[HSE06 band edges on the r²SCAN+rVV10 line-up] wurtzite AlN(0001) capacitor with shorted RhAl(110) electrodes, 8 cation planes thick, CsCl-type RhAl strained to fit the film, abrupt single-domain model (remark: this method missed its lab check; the electrode is strained by up to 6.4%; sensitive to the k-mesh): electron barrier (interface that the polarization points away from) = 3.21 eV, electron barrier (interface that the polarization points toward) = 3.07 eV, hole barrier (interface that the polarization points away from) = 2.45 eV, hole barrier (interface that the polarization points toward) = 2.60 eV
[LDA on r²SCAN+rVV10 geometries] (0001)-oriented wurtzite GaN between short-circuited oxygen-terminated IrO₂(101) electrodes, 8 cation planes thick, rutile IrO2 strained to fit the film, single domain (remark: the same calculation in HSE06 missed its lab check; the electrode is strained by up to 5.6%; an interface reacted; in GaN, electron barriers came out too high and hole barriers too low): electron barrier (interface that the polarization points away from) = 0.56 eV, electron barrier (interface that the polarization points toward) = 1.15 eV, hole barrier (interface that the polarization points away from) = 1.41 eV, hole barrier (interface that the polarization points toward) = 0.82 eV
[r²SCAN+rVV10] P4mm BaTiO₃(001) slab between two RuO₂-terminated SrRuO₃(001) electrodes held at the same potential, 17 cation planes thick, ending in BaO, at -1% biaxial strain, cubic perovskite SrRuO3 strained to fit the film, abrupt single-domain model (remark: the same calculation in HSE06 missed its lab check; sensitive to spin; a band edge is near the Fermi level in r2SCAN+rVV10, so carriers may spill into the film): electron barrier (interface that the polarization points away from) = 1.18 eV, electron barrier (interface that the polarization points toward) = 0.19 eV, hole barrier (interface that the polarization points away from) = 1.06 eV, hole barrier (interface that the polarization points toward) = 2.04 eV
[r²SCAN+rVV10] (0001)-oriented wurtzite Al₀.₆₇Sc₀.₃₃N between short-circuited iridium-terminated IrAl(001) electrodes, 8 cation planes thick, ordered alloy with zigzag chains of the rarer cation, CsCl-type IrAl strained to fit the film, abrupt single-domain model (remark: the same calculation in HSE06 missed its lab check; the electrode is strained by up to 5.7%): electron barrier (interface that the polarization points away from) = 1.73 eV, electron barrier (interface that the polarization points toward) = 1.27 eV, hole barrier (interface that the polarization points away from) = 1.45 eV, hole barrier (interface that the polarization points toward) = 1.91 eV
[spin-polarized r²SCAN+rVV10 on geometries relaxed without spin] short-circuited VN(001)/KNbO₃(001)/VN(001) heterostructure with KNbO₃ in the tetragonal P4mm phase, 17 cation planes thick, ending in KO, rock-salt VN strained to fit the film, abrupt single-domain model, polarity named as it started (remark: the same calculation in HSE06 missed its lab check; the film lost most of its polarization as it relaxed; carriers spilled into the film in r2SCAN+rVV10, so barriers and fields reflect a pinned band edge, not the interface; rough, as the potential in the film isn't linear): electron barrier (interface that the polarization points away from) = -0.52 eV, electron barrier (interface that the polarization points toward) = -0.53 eV, hole barrier (interface that the polarization points away from) = 2.45 eV, hole barrier (interface that the polarization points toward) = 2.47 eV
[PBEsol on r²SCAN+rVV10 geometries] (0001)-oriented wurtzite AlN between short-circuited carbon-terminated TaC(111) electrodes, 8 cation planes thick, rock-salt TaC strained to fit the film, abrupt single-domain model (remark: the same calculation in HSE06 missed its lab check): electron barrier (interface that the polarization points away from) = 1.26 eV, electron barrier (interface that the polarization points toward) = 2.83 eV, hole barrier (interface that the polarization points away from) = 3.00 eV, hole barrier (interface that the polarization points toward) = 1.44 eV
[LDA on r²SCAN+rVV10 geometries] (0001)-oriented wurtzite Al₀.₆₇Sc₀.₃₃N between short-circuited titanium-terminated TiN(111) electrodes, 8 cation planes thick, ordered alloy with zigzag chains of the rarer cation, rock-salt TiN strained to fit the film, single domain, with 1/3 N added for each outermost cation at its top interface, polarized toward the top interface (remark: the same calculation in HSE06 missed its lab check; the electrode is strained by up to 5.6%): electron barrier (interface that the polarization points away from) = 0.46 eV, electron barrier (interface that the polarization points toward) = 1.29 eV, hole barrier (interface that the polarization points away from) = 2.37 eV, hole barrier (interface that the polarization points toward) = 1.54 eV
[RPBE on r²SCAN+rVV10 geometries] short-circuited capacitor of tetragonal P4mm BaTiO₃(001) with Co-terminated CoAl(001) electrodes, 17 cation planes thick, ending in TiO2, CsCl-type CoAl strained to fit the film, abrupt single-domain model (remark: the same calculation in HSE06 missed its lab check; carriers spilled into the film in r2SCAN+rVV10, so barriers and fields reflect a pinned band edge, not the interface): electron barrier (interface that the polarization points away from) = 0.46 eV, electron barrier (interface that the polarization points toward) = -0.14 eV, hole barrier (interface that the polarization points away from) = 1.43 eV, hole barrier (interface that the polarization points toward) = 2.03 eV
[LDA on r²SCAN+rVV10 geometries] shorted metal-ferroelectric-metal structure of Pca2_1 Hf₀.₅Zr₀.₅O₂(111) with Ru(0001) as top and bottom electrodes, 6 cation planes thick, ordered alloy, hcp Ru strained to fit the film, abrupt single-domain model, polarization counted from cubic fluorite, with 1/2 H added for each outermost cation at its top interface, polarized toward the top interface (remark: the same calculation in HSE06 missed its lab check): electron barrier (interface that the polarization points away from) = 1.51 eV, electron barrier (interface that the polarization points toward) = 1.59 eV, hole barrier (interface that the polarization points away from) = 2.47 eV, hole barrier (interface that the polarization points toward) = 2.39 eV
[HSE06 band edges on the r²SCAN+rVV10 line-up] a shorted capacitor of tetragonal (P4mm) BaTiO3 (001) between Au(001) electrodes, 16 cation planes thick, ending in TiO2 below and BaO above, fcc Au strained to fit the film, abrupt single-domain model, polarized toward the top interface (remark: this method missed its lab check; sensitive to the k-mesh; a band edge is near the Fermi level in r2SCAN+rVV10, so carriers may spill into the film): electron barrier (interface that the polarization points away from) = 0.60 eV, electron barrier (interface that the polarization points toward) = 0.76 eV, hole barrier (interface that the polarization points away from) = 2.74 eV, hole barrier (interface that the polarization points toward) = 2.58 eV
[r²SCAN+rVV10] (0001)-oriented wurtzite Al₀.₆₇Sc₀.₃₃N between shorted (111)-oriented aluminum electrodes, 8 cation planes thick, ordered alloy with zigzag chains of the rarer cation, fcc Al strained to fit the film, abrupt single-domain model, with 2/3 N added for each outermost cation at its top interface, polarized away from the top interface (remark: the same calculation in HSE06 missed its lab check; an electrode reconstructed): electron barrier (interface that the polarization points away from) = 0.97 eV, electron barrier (interface that the polarization points toward) = 1.05 eV, hole barrier (interface that the polarization points away from) = 2.32 eV, hole barrier (interface that the polarization points toward) = 2.23 eV
[RPBE on r²SCAN+rVV10 geometries] T-phase (P4mm) KNbO₃ (001) layer between two grounded Al (001) contacts, 17 cation planes thick, ending in KO, fcc Al strained to fit the film, abrupt single-domain model (remark: the same calculation in HSE06 missed its lab check; an electrode reconstructed; sensitive to the k-mesh; carriers spilled into the film in r2SCAN+rVV10, so barriers and fields reflect a pinned band edge, not the interface): electron barrier (interface that the polarization points away from) = -0.19 eV, electron barrier (interface that the polarization points toward) = -0.44 eV, hole barrier (interface that the polarization points away from) = 1.82 eV, hole barrier (interface that the polarization points toward) = 2.07 eV